Q: What does r2SCAN meta-GGA give for gold-197 Mössbauer spectra of La5Sc4Au4 (space group I4/m)?
A: The quadrupolar splitting for Au is 2.99 mm/s, the gold electric field gradient (V_zz) is 24.8 ×10²¹ V/m² and the asymmetry parameter of the electric field gradient at Au is 0.94.

Task: estimate the r2SCAN with HSE06 band edges result for La on Ba's site in Ba2LaTaO6 (space group P21/c) (in the growth that favours it most) (remark: further charges may be stable).
Answer: formation energy at the VBM for charge state +1 -3.34 eV and formation energy at the VBM for charge state -1 6.74 eV

Task: estimate the r2SCAN with HSE06 band edges result for an O self-interstitial in ordered Hf0.875Zr0.125O2 (space group P-1).
Answer: double donor level (2+/1+) above E_v 0.59 eV

Q: What does HSE06 + SOC give for n-type conduction in ordered SnTe0.2Se0.8 (space group C2/m)?
A: The maximum power factor divided by relaxation time at 600 K with a Seebeck coefficient magnitude of at least 100 μV/K is 41 ×10¹⁰ W/(m K² s).

Task: estimate the r2SCAN meta-GGA result for Fe3Pt (space group R-3m).
Answer: platinum electric field gradient (V_zz) -10.8 ×10²¹ V/m² and asymmetry parameter of the electric field gradient at Pt 0.00

Q: What does r2SCAN + SOC give for Co2Rh2Ir3 (space group C2/m)?
A: The MAE density is 3.17 MJ/m³ and the E_MCA is 0.92 meV per magnetic atom.

Task: estimate the r2SCAN + SOC result for VCr4Al (space group P4/mmm).
Answer: MAE density 0.18 MJ/m³, E_MCA 0.018 meV per magnetic atom, magnetic anisotropy field H_K 1.1 T, hardness parameter κ 1.19 and upper bound on (BH)_max 32 kJ/m³

Task: estimate the HSE06 + SOC result for valence-band holes in Mg4B6O12S (space group I-43m).
Answer: thermoelectric power (TEP) at room temperature with doping of 1e+18 per cubic centimetre 707 uV/K, thermoelectric power (TEP) at room temperature with doping of 1e+19 per cubic centimetre 510 uV/K, thermoelectric power (TEP) at room temperature with doping of 1e+20 per cubic centimetre 315 uV/K and thermoelectric power (TEP) at room temperature with doping of 1e+21 per cubic centimetre 145 uV/K

Task: estimate the r2SCAN meta-GGA result for the 193Ir Mössbauer spectrum of TiRhIr (space group P63/mmc).
Answer: quadrupolar splitting for Ir -0.88 mm/s, iridium electric field gradient (V_zz) -5.68 ×10²¹ V/m² and asymmetry parameter of the electric field gradient at Ir 0.00

Task: estimate the r2SCAN+rVV10 result for iridium-193 Mössbauer spectra of La4IrSe3 (space group Cmmm).
Answer: quadrupolar splitting for Ir 7.23 mm/s, iridium electric field gradient (V_zz) 44.5 ×10²¹ V/m² and asymmetry parameter of the electric field gradient at Ir 0.57

Q: What does r2SCAN meta-GGA give for Hf4AuZn (space group P4/mmm)?
A: The gold electric field gradient (V_zz) is -22.8 ×10²¹ V/m², the asymmetry parameter of the electric field gradient at Au is 0.00, the magnitude of e²qQ/h at the Au site is 301 MHz and the Au NQR frequency ν_NQR (highest line) is 151 MHz.

Q: What does r2SCAN with HSE06 band edges give for La on the Ba site in BaLa2PtO5 (space group P4/mbm) (growth conditions most conducive to defect formation)?
A: The formation energy at the VBM for charge state +1 is 0.03 eV, the formation energy at the VBM for charge state 0 is 2.92 eV and the formation energy at the VBM for charge state -1 is 5.95 eV.